Simulation summary

| Formula | Space group | Functional | Result |
|---|---|---|---|
| Ag2 Al1 La1 | P6₃/mmc, No. 194 | r²SCAN | La 5d contribution to N(EF) in states per eV per La atom 1.89; La 4f contribution to N(EF) in states per eV per La atom 0.14; Ag 4d contribution to N(EF) in states per eV per Ag atom 0.098; Al 3p contribution to N(EF) in states per eV per Al atom 1.19 |
| manganese distannide (MnSn₂) | I4/mcm, No. 140 | r²SCAN | Mn 3d contribution to N(EF) in states per eV per Mn atom 0.45; Sn 5s contribution to N(EF) in states per eV per Sn atom 0.037; Sn 5p contribution to N(EF) in states per eV per Sn atom 0.24 |
| Ti3CoNi2 | P-3m1 | r²SCAN | Ti 3d contribution to N(EF) in states per eV per Ti atom 1.19; Co 3d contribution to N(EF) in states per eV per Co atom 0.29; Ni 3d contribution to N(EF) in states per eV per Ni atom 0.70 |
| Ca1 Pd1 Pt2 Si2 | P-3m1, No. 164 | r²SCAN | Ca 3d contribution to N(EF) in states per eV per Ca atom 0.30; Pd 4d contribution to N(EF) in states per eV per Pd atom 0.22; Pt 5d contribution to N(EF) in states per eV per Pt atom 0.21; Si 3p contribution to N(EF) in states per eV per Si atom 0.37 |
| In12 Mg1 Sr2 | P4/nbm, No. 125 | r²SCAN | Sr 4d contribution to N(EF) in states per eV per Sr atom 0.20; In 5s contribution to N(EF) in states per eV per In atom 0.043; In 5p contribution to N(EF) in states per eV per In atom 0.18 |
| Mg4TiRh5 | P4/mmm | r²SCAN | Ti 3d contribution to N(EF) in states per eV per Ti atom 0.37; Rh 4d contribution to N(EF) in states per eV per Rh atom 0.47 |
| YPdSn | P-62m | r²SCAN | Y 4d contribution to N(EF) in states per eV per Y atom 0.42; Pd 4d contribution to N(EF) in states per eV per Pd atom 0.13; Sn 5s contribution to N(EF) in states per eV per Sn atom 0.033; Sn 5p contribution to N(EF) in states per eV per Sn atom 0.23 |
| Gd1 Rh1 Zn1 | Pnma, No. 62 | r²SCAN | Gd 5d contribution to N(EF) in states per eV per Gd atom 0.58; Gd 4f contribution to N(EF) in states per eV per Gd atom 0.037; Rh 4d contribution to N(EF) in states per eV per Rh atom 0.28; Zn 3d contribution to N(EF) in states per eV per Zn atom 0.008 |